Simulation summary

chlorinated monoclinic-phase HfO₂(1̄11), 2.3 nm⁻² terminal Cl plus 6.9 nm⁻² bridging Cl, recoil ejection of HfCl from the surface, outward normal kick, whole HfCl moiety with shared ligands, anchored by 6 Hf-O, 1 Hf-Cl and 1 Cl-Hf bonds, Hf 2.88 Å below the highest atom, 1.31 nm² cell, 0 K by r2SCAN molecular dynamics (remark: not checked against measurements; may be off, as the trajectory didn't conserve energy well) → outward kinetic energy left to the HfCl3O once it has escaped (estimated after a recoil of 15.58 eV) 0.00 eV